DFT results

## octafluorocyclobutane adsorbed on bare monoclinic HfO2(-111), adsorbed as the whole molecule, 0.76 per square nanometre
r²SCAN+rVV10 results
shortest F-Hf bond length between adsorbate and surface: 2.61 angstrom
maximum adsorption-induced C–F bond length change: 0.023 angstrom